Simulation summary

Within rev-vdW-DF2, Mo(NH2)F2_ads → MoF2_ads + NH2_ads on Mo2N(001) (β phase, Mo/N surface termination) (remark: this method missed its lab check) is found to have an activation barrier from the adsorbed reactant of 0.83 eV. Dicarbonyl(cyclopentadienyl)(ethyl)ruthenium adsorbed on amorphous HfO2 with 6.7 OH per 100 Å² of surface (lateral cell area: 1.19 nm²) was studied in transition-state theory on HSE06-D3(BJ)//r2SCAN+rVV10 (remark: not checked against measurements; one patch of a glass that a learned potential made), where its Arrhenius activation energy of molecular desorption (250 °C) equals 1.15 eV, its log10 of the rate constant of molecular desorption in s⁻¹ (150 °C) equals 4.5, its log10 of the rate constant of molecular desorption in s⁻¹ (250 °C) equals 7.2, its log10 of the rate constant of molecular desorption in s⁻¹ (350 °C) equals 8.9 and its log10 of the rate constant of molecular desorption in s⁻¹ (450 °C) equals 10.2. Within rev-vdW-DF2, SiI4 adsorbed on Ni-terminated δ-Ni2Si(100) (axes b < a < c) (remark: this method missed its lab check; some starts fell apart, so it may be short-lived) is found to have an adsorption energy (negative if bound) of -2.00 eV and a formation energy (against HI(g), SiH4(g) and H2(g)) of -4.66 eV. complex of one oxygen vacancy and 2 hydrogen atoms near the a-Al2O3/a-InGaZn4O7 interface (distance from interface 1 into the amorphous InGaZn4O7: 1.0 Å) was studied in DFT-r2SCAN (remark: one site in one model; a lower structure may be missing; the passivant doesn't stay bonded at the defect; not checked against measurements), where its binding energy (positive if bound) relative to 2 free H atoms (Fermi level at the VBM of amorphous InGaZn4O7) equals 8.03 eV, its binding energy (positive if bound) relative to 2 free H atoms (Fermi level at mid-gap of amorphous InGaZn4O7) equals 6.71 eV and its binding energy (positive if bound) relative to 2 free H atoms (Fermi level at the CBM of amorphous InGaZn4O7) equals 5.39 eV. Within a mean-field microkinetic model on rev-vdW-DF2 (worse than guessing on published processes), thermal ALD cycle RhF6/purge/HI/purge/H2/purge for Rh growth on Rh(111) (doses: 10 Pa for 2 s then 100 Pa for 10 s then 100 Pa for 10 s, with 5 s purges) (remark: this model missed its lab check; saturation is unsure, as dense layers rebuild the surface; by-products leave only because the model's crowding weakens their binding; self-limited growth) is found to have a net Rh growth per cycle (300 °C) of 0.57 atoms/nm² and a net Rh growth per cycle (400 °C) of 0.82 atoms/nm². Within PBE0-D3(BJ) on r2SCAN+rVV10 geometries, the reaction Si-N + H2O → Si-OH + H-N of one molecule with one Si-N bond in hydrogenated amorphous silicon nitride (SiN:H) with 20% H (modelled as Si44N62H26) (at one 1.71 Å bond picked as typical, with the attacked Si bonded to 4 N, and the leaving N to 3 Si at angles of 111° and 131° to the bond) (remark: the glass is a bond-switching model) is found to have a computed gap of the cell at Γ (before the molecule comes) of 6.01 eV and a computed gap of the cell at Γ (with the molecule beside it, before it reacts) of 6.00 eV. the Se–Cs pair (neutral atoms, isolated) (lowest-energy state found, separate α and β spatial orbitals) was studied in scalar-relativistic r2SCAN, where its expectation value of S² (2.2 Å apart) equals 0.76, its expectation value of S² (2.4 Å apart) equals 0.76 and its expectation value of S² (2.6 Å apart) equals 0.76. Within DFT-r2SCAN, an O atom (of a hydroxyl; neighbours In at 2.07 Å (which has 6 O), In at 2.11 Å (6 O); H at 0.977 Å; 0.98 Å from the defect) at an O vacancy holding two H (charge +2; as one H on metal and a hydroxyl; the missing O was bonded to 2 Ga and 2 Zn; nearest metals Ga at 1.8 Å, Ga at 1.9 Å, Zn at 2.6 Å, Zn at 3.4 Å and Zn at 3.6 Å) in InGaZnO4 (amorphous, low density, 5.24 g/cm³) (remark: not checked against measurements; a learned potential made the glass; includes a lasting rearrangement of the glass; without the cell's charged background, about 0.2 eV higher per unit of positive charge; with the core hole its sign may differ) is found to have an initial-state O 1s binding-energy shift (relative to its element's mean in the defect-free film) of 0.26 eV and an initial-state O 1s binding-energy shift (relative to the same atom without the defect) of 0.63 eV. the aqueous hydrolysis of the Si-N bond of Si(NH2)3-NH2 (Si3N4 cluster model) assisted by F⁻ (with 3 extra explicit water molecules and 1 M etchant, via an associative route) was studied in r2SCAN-D4/SMD//B3LYP-D4 (remark: this method missed its lab check; ωB97M-V's Si-N barriers are far below those from measured etch rates), where its Gibbs energy barrier at 25 °C (largest rise from the reactants or any minimum reached first) equals 80.7 kJ/mol and its log10 of the Eyring rate per bond in s⁻¹ (25 °C, 1 mol/L of etchant) equals -1.3. Within r2SCAN+rVV10//rev-vdW-DF2, the loss of one H atom from adsorbed CH3NH2 to the Al/Ir-terminated IrAl(110) surface, leaving CH3NH* and H* (remark: not checked against measurements) is found to have a reaction energy (each species adsorbed separately) of -0.14 eV. The (v(Ga)–v(P)) defect complex in zincblende GaP in No. 216 (charge +2, spin 1, about Cs symmetry, nucleus: P with 4 Ga at 2.36 to 2.37 Å, 7.63 Å from the atom with the most spin, mean of 2 alike) was studied in DFT-HSE06, where its net spin on the atom (in its Voronoi cell) equals 0.033 electrons, its net s spin on the atom (in its PAW sphere) equals 0.002 electrons and its net p spin on the atom (in its PAW sphere) equals 0.019 electrons. lone tin atom on a free-standing one-layer 1T-PtSe2 membrane with one missing Se atom in the top face was studied in RPBE on r2SCAN+rVV10 geometries (remark: not checked against measurements; from below, a trap on the path costs more to leave; leaving the opening costs more), where its barrier to pass through the sheet from where it lands (from above) equals 1.79 eV and its barrier to pass through the sheet from where it lands (from below) equals 1.06 eV. P42/nmc tetragonal ZrO2 containing 12.5% cerium on the metal sites (in-plane cell vectors of the polar phase's (001) plane scaled by -2% biaxial strain, own orientation of lowest energy, one special quasi-random Zr28Ce4O64 cell) was studied in DFT (LDA) (remark: not checked against measurements), where its mean optical permittivity equals 5.92. Within ωB97M-V//r2SCAN+rVV10, the reaction CCTBA → Co2(CO)5(C6H10)* + CO (CCTBA = dicobalt hexacarbonyl tert-butylacetylene) on amorphous SiO2 with 4.1 OH per 100 Å² of surface (lateral cell area: 1.45 nm²) (remark: r2SCAN+rVV10 missed its lab check on barriers; a lower path may exist; its electronic state is in doubt; one patch of a glass that a learned potential made; the saddle may be that of another motion; the slab has a lower form) is found to have an activation barrier (from the adsorbed state) of 1.53 eV and a transition-state energy (relative to the separated reactants) of 0.37 eV. Within PBE0-D3(BJ), the gas-phase reaction Zr(NHtBu)(OMe)3 → Zr(OMe)3 + NHtBu is found to have a Zr-N distance to the leaving ligand in the reactant of 2.050 Å, a total Wiberg-Mayer bond order to the leaving ligand of 0.96, a relaxed force constant of the bond that breaks of 281 N/m, a Bader charge on the leaving ligand in the reactant of -0.60 e and an electronic dissociation energy to unrelaxed fragments of 411 kJ/mol. Within PBEsol ΔSCF on HSE06 geometries, the mean line of the regular O atoms inside the amorphous HfO2 in a stack of Si(001)-supported HfO2/SiO2 containing Al dopants (remark: one small model of the interface; includes this model's interface dipole) is found to have a core-level O 1s binding-energy shift (relative to the mean line inside the amorphous SiO2 on the channel's upper face) of -0.97 eV. Within harmonic transition-state theory on rev-vdW-DF2, MoF* + H* → Mo* + HF* on Mo3Si (110), Si-terminated surface (remark: this method missed its lab check on barriers; the saddle is only one stage's, and another may be higher; DFT didn't follow the whole path) is found to have a log10 of the forward rate constant in s⁻¹ (200 °C, per site at unit coverages) of -2.5, a log10 of the forward rate constant in s⁻¹ (300 °C, per site at unit coverages) of 0.3, a log10 of the forward rate constant in s⁻¹ (400 °C, per site at unit coverages) of 2.3 and a log10 of the backward rate constant in s⁻¹ (300 °C, per site at unit coverages) of 12.9. B2H6 on the bare nickel (111) surface (molecularly adsorbed at 1.20 per nm²) was studied in rev-vdW-DF2 (remark: the same calculation in r2SCAN+rVV10 missed its lab check; at best metastable, as a reacted form is lower in r2SCAN+rVV10), where its adsorption energy (negative if bound) equals -0.89 eV. Within transition-state theory on optB88-vdW//r2SCAN+rVV10, the reaction [C4H3N]H* + MoCl5 → [C4H3N]MoCl4* + HCl at a full inhibitor layer of pyrrole (bound by pyrrole → C4H4N* + ½ H2; 4.7 per nm²) on clean (110) surface of tungsten (1.48 nm² slab cell, gas phase at 10 Pa) (remark: not checked against measurements; each molecule is taken to wait as the bound ion; from a constrained structure, not a true saddle; the adsorbed precursor is ionized, so this holds only at about one per cell; the separated products may be too high; with estimated vibrations) is found to have a log10 of the net rate per site in s⁻¹, ignoring competing reactions (250 °C) of -1.3, a log10 of the net rate per site in s⁻¹, ignoring competing reactions (400 °C) of 1.5 and a log10 of the net rate per site in s⁻¹, ignoring competing reactions (550 °C) of 2.0. Ruddlesden-Popper Ca3Ti2O7 ((001) film at 0% biaxial strain, space group Cmc21) was studied in DFT-PBEsol (remark: not checked against measurements), where its strain energy relative to the stress-free cell equals 3.7 meV per formula unit and its mean in-plane stress (positive if tensile) equals 0.0 GPa. A Si atom (bonded to 3 N at 1.67 to 1.73 Å and 1 O at 1.77 Å; at the interface) in a stack of amorphous Al2O3 on amorphous Si3N4 was studied in PBEsol ΔSCF on HSE06 geometries (remark: atoms' shifts narrowly missed their lab check; one small model of the interface; the frozen core made Si's shifts 12% too large in test molecules), where its core-level Si 2p binding-energy shift (relative to the mean line inside the amorphous Si3N4) equals 0.92 eV, its initial-state part of the Si 2p shift (relative to the mean line inside the amorphous Si3N4) equals 0.73 eV and its final-state (screening) part of the Si 2p shift (relative to the mean line inside the amorphous Si3N4) equals 0.19 eV. the gas-phase reaction Hf(CH3O)3Cp + HOSiH2OSiH2OH → Hf(OSiH2OSiH2OH)(CH3O)2Cp + CH3OH (second reactant: a molecular model of a pair of neighbouring silanols; surface modeled: silica) was studied in ωB97X-D3(BJ) (remark: the new group bends back onto the metal, which a surface may not allow), where its Hf-O distance (new bond in the first product) equals 2.00 Å, its Hf-O Mayer bond order (new bond in the first product) equals 0.86, its H-O distance (new bond in the first product) equals 0.98 Å, its H-O Mayer bond order (new bond in the first product) equals 0.85 and its Hirshfeld charge on the Hf in the first product equals 0.72 e. Al in place of one Ti atom 5.1 Å below the Si/Ti-terminated Ti5Si3(0001) surface was studied in rev-vdW-DF2 (remark: this method missed its lab check on pure metals; run without spin, though it may be magnetic), where its substitution energy (Al taken from solid Al, Ti returned to solid Ti) equals 1.24 eV. Within PBE0-D3(BJ)//ωB97X-D3(BJ), the gas-phase protolysis Al(CH3)3 + HCOOH → Al(HCOO)(CH3)2 + CH4 is found to have a reaction enthalpy at 298 K of -207.6 kJ/mol. an extra C atom in amorphous W2N (mean over cells, without zero-point energy) was studied in DFT-r2SCAN (remark: not checked against measurements; the glass itself settled at a site, which makes this unsure; a learned potential made the glass), where its solution energy at the most stable site (per atom, from diamond) equals -0.77 eV. Within PBEsol on r2SCAN+rVV10 geometries, a shorted capacitor of (0001)-oriented wurtzite-type AlN with (001)-oriented, NiO2-terminated LaNiO3 electrodes (8 cation planes thick, cubic perovskite LaNiO3 strained to fit the film, single domain) (remark: not checked against measurements; an electrode reconstructed; an interface reacted; sensitive to spin) is found to have an out-of-plane electric field in the film (negative if it opposes the polarization) of 0.9 MV/cm. *Co(CH2CHCH2)(CO)3 + *H → *Co(CO)3 + *CH3CHCH2 on the mixed Co/Si-terminated CoSi(100) surface was studied in rev-vdW-DF2 (remark: this method puts whole depositions too far uphill), where its reaction energy (each species adsorbed separately) equals -1.77 eV. Within DFT (LDA), Dy-doped wurtzite AlN with Dy on 25% of cation sites (zero pressure, one Al36Dy12N48 SQS) is found to have a static permittivity perpendicular to c (at fixed strain) of 10.11 and a static permittivity along c (at fixed strain) of 12.72. Within ωB97X-D3(BJ), gaseous SbMe2(SMe) (name: (methanethiolato)dimethylantimony) is found to have a Hirshfeld charge on the Sb atom of 0.28 e, a Hirshfeld charge on each methyl ligand of -0.07 e and a Hirshfeld charge on the methanethiolato ligand of -0.13 e. Within CCSD(T)//PBE0-D3(BJ), the gas-phase reaction Al(hfac)(CH3)2 → Al(CH3)2 + hfac (hfac: hexafluoroacetylacetonate) (remark: not checked against measurements) is found to have a reaction enthalpy at 298 K of 582.1 kJ/mol. Within PBEsol ΔSCF on r2SCAN+rVV10 geometries, a C atom (in C6H5S; bonded to H and 2 C, and to Ru of the surface; C-C 1.44 Å, C-surface Ru 2.18 Å; one of 2 alike) of reacted PhSH (split into C6H5S (on Ru) and H (on Ru)) on pristine ruthenium (0001) substrate (coverage = 0.99/nm2) (remark: its lab check passed, but had no case like this; other products may be lower) is found to have a core-level C 1s binding energy (from the Fermi level, calibrated to one measured line) of 284.29 eV. Within LAK + Boltzmann transport, CsCl-type RuAl(110) roughened by a compact island of about half a monolayer of its own atoms (101 Å² surface cell) (remark: the same calculation in r2SCAN missed its lab check on pure metals) is found to have a diffuseness 1 - p of electron scattering (share of drift momentum lost, 0 if specular) of 0.755, an added resistivity times thickness per surface of a thick film (averaged over current directions) of 8.27 μΩ cm nm, an added resistivity times thickness per surface of a thick film (current along [001]) of 4.16 μΩ cm nm and an added resistivity times thickness per surface of a thick film (current along [1-10]) of 12.39 μΩ cm nm.